Computed values

With DFT (LDA), we obtain for Fe12Ga2SiGe (I4/mmm) (remark: doubtful: it includes the strain energy of another functional's geometry) a ΔE_mix vs. P4/mmm Fe6GaSi and P4/mmm Fe6GaGe of -0.148 meV per atom.